{"formula": "Ar–Mn pair (neutral atoms, isolated)", "case": "lowest state found, head-on (180° c.m. scattering), c.m. energies", "xc": "scalar-relativistic LDA", "remark": "not checked against measurements", "closest-approach distance at 1000 eV [Å]": 0.479, "closest-approach distance at 3000 eV [Å]": 0.3207}
{"formula": "an isolated pair of neutral Na and Os atoms", "case": "lowest electronic state found, head-on collision, by centre-of-mass energy", "xc": "scalar-relativistic PBE0", "remark": "not checked against measurements; lacks spin-orbit coupling, which matters here", "closest-approach distance at 1 eV [Å]": 1.967, "closest-approach distance at 3 eV [Å]": 1.802, "closest-approach distance at 10 eV [Å]": 1.531, "closest-approach distance at 30 eV [Å]": 1.266, "closest-approach distance at 100 eV [Å]": 0.993}
{"formula": "Cr–Mn pair (neutral atoms, isolated)", "case": "lowest state found, head-on (180° c.m. scattering), c.m. energies", "xc": "scalar-relativistic MP2", "remark": "not checked against measurements", "closest-approach distance at 1 eV [Å]": 2.022, "closest-approach distance at 100 eV [Å]": 0.870, "closest-approach distance at 300 eV [Å]": 0.687, "closest-approach distance at 1000 eV [Å]": 0.509, "closest-approach distance at 3000 eV [Å]": 0.3457}
{"formula": "Mn–Zr pair (neutral atoms, isolated)", "case": "lowest state found, head-on (180° c.m. scattering), c.m. energies", "xc": "scalar-relativistic PBE0", "remark": "not checked against measurements", "closest-approach distance at 1000 eV [Å]": 0.586, "closest-approach distance at 3000 eV [Å]": 0.4057}
{"formula": "Zr–Sb pair (neutral atoms, isolated)", "case": "lowest state found, head-on (180° c.m. scattering), c.m. energies", "xc": "scalar-relativistic r²SCAN", "remark": "not checked against measurements; r2SCAN's free Zr atom has a configuration that isn't the lowest in CCSD(T)", "closest-approach distance at 1 eV [Å]": 2.054, "closest-approach distance at 3 eV [Å]": 1.966, "closest-approach distance at 10 eV [Å]": 1.778, "closest-approach distance at 30 eV [Å]": 1.532, "closest-approach distance at 100 eV [Å]": 1.226}
{"formula": "Cu–Bi pair (neutral atoms, isolated)", "case": "lowest state found, head-on (180° c.m. scattering), c.m. energies", "xc": "scalar-relativistic Hartree-Fock", "remark": "not checked against measurements", "closest-approach distance at 300 eV [Å]": 0.918, "closest-approach distance at 1000 eV [Å]": 0.676, "closest-approach distance at 3000 eV [Å]": 0.4975}
{"formula": "an isolated pair of neutral Au and Bi atoms", "case": "lowest electronic state found, head-on collision, by centre-of-mass energy", "xc": "scalar-relativistic r²SCAN", "remark": "not checked against measurements", "closest-approach distance at 300 eV [Å]": 1.071, "closest-approach distance at 1000 eV [Å]": 0.812, "closest-approach distance at 3000 eV [Å]": 0.608}
{"formula": "Zr–Lu pair (neutral atoms, isolated)", "case": "lowest state found, head-on (180° c.m. scattering), c.m. energies", "xc": "scalar-relativistic CCSD(T)", "remark": "not checked against measurements; less sure, as one determinant describes the pair poorly", "closest-approach distance at 1 eV [Å]": 2.004, "closest-approach distance at 3 eV [Å]": 1.877}
{"formula": "O–Au pair (neutral atoms, isolated)", "case": "lowest state found, head-on (180° c.m. scattering), c.m. energies", "xc": "scalar-relativistic PBE0", "remark": "not checked against measurements", "closest-approach distance at 1 eV [Å]": 1.496, "closest-approach distance at 3 eV [Å]": 1.429, "closest-approach distance at 10 eV [Å]": 1.298, "closest-approach distance at 30 eV [Å]": 1.127, "closest-approach distance at 100 eV [Å]": 0.904, "closest-approach distance at 300 eV [Å]": 0.697}
{"formula": "C–Zr pair (neutral atoms, isolated)", "case": "lowest state found, head-on (180° c.m. scattering), c.m. energies", "xc": "scalar-relativistic LDA", "remark": "not checked against measurements", "closest-approach distance at 1000 eV [Å]": 0.3963, "closest-approach distance at 3000 eV [Å]": 0.2511}
{"formula": "Rb–Lu pair (neutral atoms, isolated)", "case": "lowest state found, head-on (180° c.m. scattering), c.m. energies", "xc": "scalar-relativistic PBE0", "remark": "not checked against measurements", "closest-approach distance at 1 eV [Å]": 2.594, "closest-approach distance at 3 eV [Å]": 2.239, "closest-approach distance at 10 eV [Å]": 1.850, "closest-approach distance at 30 eV [Å]": 1.519, "closest-approach distance at 100 eV [Å]": 1.190, "closest-approach distance at 300 eV [Å]": 0.928}
{"formula": "K–Ba pair (neutral atoms, isolated)", "case": "lowest state found, head-on (180° c.m. scattering), c.m. energies", "xc": "scalar-relativistic LDA", "remark": "not checked against measurements", "closest-approach distance at 1 eV [Å]": 2.700, "closest-approach distance at 3 eV [Å]": 2.280, "closest-approach distance at 10 eV [Å]": 1.881, "closest-approach distance at 30 eV [Å]": 1.530, "closest-approach distance at 100 eV [Å]": 1.170, "closest-approach distance at 300 eV [Å]": 0.872}
{"formula": "an isolated pair of neutral Mg and Bi atoms", "case": "lowest electronic state found, head-on collision, by centre-of-mass energy", "xc": "scalar-relativistic CCSD(T)", "remark": "not checked against measurements", "closest-approach distance at 300 eV [Å]": 0.819, "closest-approach distance at 1000 eV [Å]": 0.571, "closest-approach distance at 3000 eV [Å]": 0.3942}
{"formula": "Rb–Ba pair (neutral atoms, isolated)", "case": "lowest state found, head-on (180° c.m. scattering), c.m. energies", "xc": "scalar-relativistic PBE0", "remark": "not checked against measurements", "closest-approach distance at 1000 eV [Å]": 0.701, "closest-approach distance at 3000 eV [Å]": 0.4946}
{"formula": "Ar–Ba pair (neutral atoms, isolated)", "case": "lowest state found, head-on (180° c.m. scattering), c.m. energies", "xc": "scalar-relativistic ωB97M-V", "remark": "not checked against measurements", "closest-approach distance at 1000 eV [Å]": 0.600, "closest-approach distance at 3000 eV [Å]": 0.4089}
{"formula": "an isolated pair of neutral Mn and Hg atoms", "case": "lowest electronic state found, head-on collision, by centre-of-mass energy", "xc": "scalar-relativistic MP2", "remark": "not checked against measurements", "closest-approach distance at 1 eV [Å]": 2.332, "closest-approach distance at 3 eV [Å]": 2.061, "closest-approach distance at 10 eV [Å]": 1.745, "closest-approach distance at 30 eV [Å]": 1.451, "closest-approach distance at 100 eV [Å]": 1.131, "closest-approach distance at 300 eV [Å]": 0.880}
{"formula": "an isolated pair of neutral Te and Tl atoms", "case": "lowest electronic state found, head-on collision, by centre-of-mass energy", "xc": "scalar-relativistic Hartree-Fock", "remark": "not checked against measurements", "closest-approach distance at 300 eV [Å]": 1.048, "closest-approach distance at 1000 eV [Å]": 0.784, "closest-approach distance at 3000 eV [Å]": 0.575}
{"formula": "an isolated pair of neutral Zr and Hg atoms", "case": "lowest electronic state found, head-on collision, by centre-of-mass energy", "xc": "scalar-relativistic LDA", "remark": "not checked against measurements", "closest-approach distance at 1 eV [Å]": 2.174, "closest-approach distance at 3 eV [Å]": 2.023, "closest-approach distance at 10 eV [Å]": 1.778, "closest-approach distance at 30 eV [Å]": 1.515, "closest-approach distance at 100 eV [Å]": 1.221, "closest-approach distance at 300 eV [Å]": 0.973}
{"formula": "Ne–Ru pair (neutral atoms, isolated)", "case": "lowest state found, head-on (180° c.m. scattering), c.m. energies", "xc": "scalar-relativistic ωB97M-V", "remark": "not checked against measurements", "closest-approach distance at 1000 eV [Å]": 0.4789, "closest-approach distance at 3000 eV [Å]": 0.3133}
{"formula": "Sc–Rh pair (neutral atoms, isolated)", "case": "lowest state found, head-on (180° c.m. scattering), c.m. energies", "xc": "scalar-relativistic MP2", "remark": "not checked against measurements; far from CCSD(T), as second order isn't enough", "closest-approach distance at 1 eV [Å]": 1.475, "closest-approach distance at 3 eV [Å]": 1.441, "closest-approach distance at 10 eV [Å]": 1.355, "closest-approach distance at 30 eV [Å]": 1.215}
{"formula": "an isolated pair of neutral H and Zr atoms", "case": "lowest electronic state found, head-on collision, by centre-of-mass energy", "xc": "scalar-relativistic ωB97M-V", "remark": "not checked against measurements", "closest-approach distance at 1000 eV [Å]": 0.1811, "closest-approach distance at 3000 eV [Å]": 0.0960}
{"formula": "an isolated pair of neutral He and Sc atoms", "case": "lowest electronic state found, head-on collision, by centre-of-mass energy", "xc": "scalar-relativistic MP2", "remark": "not checked against measurements", "closest-approach distance at 1000 eV [Å]": 0.2064, "closest-approach distance at 3000 eV [Å]": 0.1055}
{"formula": "Se–Au pair (neutral atoms, isolated)", "case": "lowest state found, head-on (180° c.m. scattering), c.m. energies", "xc": "scalar-relativistic CCSD(T)", "remark": "not checked against measurements", "closest-approach distance at 1000 eV [Å]": 0.692, "closest-approach distance at 3000 eV [Å]": 0.509}
{"formula": "He–Al pair (neutral atoms, isolated)", "case": "lowest state found, head-on (180° c.m. scattering), c.m. energies", "xc": "scalar-relativistic CCSD(T)", "remark": "not checked against measurements", "closest-approach distance at 1000 eV [Å]": 0.1589, "closest-approach distance at 3000 eV [Å]": 0.0784}
{"formula": "Ti–Ta pair (neutral atoms, isolated)", "case": "lowest state found, head-on (180° c.m. scattering), c.m. energies", "xc": "scalar-relativistic r²SCAN", "remark": "not checked against measurements; r2SCAN's free Ti atom has a configuration that isn't the lowest in CCSD(T); lacks spin-orbit coupling, which matters here", "closest-approach distance at 1 eV [Å]": 1.639, "closest-approach distance at 3 eV [Å]": 1.577, "closest-approach distance at 10 eV [Å]": 1.452, "closest-approach distance at 30 eV [Å]": 1.277, "closest-approach distance at 100 eV [Å]": 1.048}
{"formula": "Ru–Ag pair (neutral atoms, isolated)", "case": "lowest state found, head-on (180° c.m. scattering), c.m. energies", "xc": "scalar-relativistic Hartree-Fock", "remark": "not checked against measurements", "closest-approach distance at 1000 eV [Å]": 0.698, "closest-approach distance at 3000 eV [Å]": 0.4987}
{"formula": "B–Pb pair (neutral atoms, isolated)", "case": "lowest state found, head-on (180° c.m. scattering), c.m. energies", "xc": "scalar-relativistic MP2", "remark": "not checked against measurements", "closest-approach distance at 300 eV [Å]": 0.653, "closest-approach distance at 1000 eV [Å]": 0.4386}
{"formula": "Rh–Au pair (neutral atoms, isolated)", "case": "lowest state found, head-on (180° c.m. scattering), c.m. energies", "xc": "scalar-relativistic LDA", "remark": "not checked against measurements", "closest-approach distance at 1000 eV [Å]": 0.740, "closest-approach distance at 3000 eV [Å]": 0.544}
{"formula": "Se–Cd pair (neutral atoms, isolated)", "case": "lowest state found, head-on (180° c.m. scattering), c.m. energies", "xc": "scalar-relativistic ωB97M-V", "remark": "not checked against measurements", "closest-approach distance at 1 eV [Å]": 1.955, "closest-approach distance at 3 eV [Å]": 1.835, "closest-approach distance at 10 eV [Å]": 1.630, "closest-approach distance at 30 eV [Å]": 1.396, "closest-approach distance at 100 eV [Å]": 1.127, "closest-approach distance at 300 eV [Å]": 0.899}
{"formula": "Y–La pair (neutral atoms, isolated)", "case": "lowest state found, head-on (180° c.m. scattering), c.m. energies", "xc": "scalar-relativistic LDA", "remark": "not checked against measurements", "closest-approach distance at 1000 eV [Å]": 0.703, "closest-approach distance at 3000 eV [Å]": 0.503}
{"formula": "an isolated pair of neutral V and Lu atoms", "case": "lowest electronic state found, head-on collision, by centre-of-mass energy", "xc": "scalar-relativistic r²SCAN", "remark": "not checked against measurements; r2SCAN's free V atom has a configuration that isn't the lowest in CCSD(T)", "closest-approach distance at 1 eV [Å]": 1.827, "closest-approach distance at 3 eV [Å]": 1.693, "closest-approach distance at 10 eV [Å]": 1.494, "closest-approach distance at 30 eV [Å]": 1.288, "closest-approach distance at 100 eV [Å]": 1.040}
{"formula": "O–Tl pair (neutral atoms, isolated)", "case": "lowest state found, head-on (180° c.m. scattering), c.m. energies", "xc": "scalar-relativistic LDA", "remark": "not checked against measurements", "closest-approach distance at 1000 eV [Å]": 0.501, "closest-approach distance at 3000 eV [Å]": 0.338}